First-principles data

According to rSCAN, Cu3PS4 (P-43m) (on the lattice of Cu3PSe4) has a D(E) averaged from about 0.2 eV below to about 0.2 eV above EF of 0.184 states/eV per atom.

At the PBEsol level, ordered MgAl0.5In1.5Se4 (R-3m) shows a cell volume per atom of 25 A^3/atom.

According to PBEsol, Sr2Mg2Zn3AgSi4 (Cm) has a D(E) averaged from about 0.4 eV below to about 0.4 eV above EF of 0.262 states/eV per atom and an enthalpy of mixing ΔH_mix from the P-3m1 end members SrMgAg2Si2 and SrMgZn2Si2 of -1.781 meV per atom.

According to HSE06, CaLaAuGa (F-43m) has a cell volume per atom of 26 A^3/atom.

According to PBEsol, ordered Sn0.2Ge0.1Si0.7 (R3m) has a computed electronic band gap of 0.0 eV.

According to AM05, intermetallic Ti3Nb2AlRu6 (C2/m) has a D(E) averaged from about 0.4 eV below to about 0.4 eV above EF of 0.496 states/eV per atom.

According to r2SCAN, CdP4STl4 (R3m) (lattice fixed to that of CdIn4P4S) has a mean NN distance of 2.539 angstrom and an average nearest-neighbor distance at the 4-coordinate Tl site of 2.559 angstrom.

According to PET-MAD-S 1.6 (machine-learned potential), C4Si3Ti (R3m) (4 GPa) has a cell volume per atom of 11 A^3/atom.

At the WC level, tantalum niobium molybdenum phosphide (Ta2NbMoP4) (Pmm2) shows a D(E) averaged from about 0.2 eV below to about 0.2 eV above EF of 0.355 states/eV per atom.

At the WC level, Zn4SeTe3 (Cmmm) shows a cell volume per atom of 22 A^3/atom.

At the r2SCAN level, CN3Ta2Ti2 (Pm) (lattice fixed to that of Ta2W2CN3) shows a mean NN distance of 2.196 angstrom and an average nearest-neighbor distance at the 6-coordinate Ti site of 2.213 angstrom.

According to MACE-MPA-0 (machine-learned potential), AsGa4NP2 (Cm) has a cell volume per atom of 19 A^3/atom.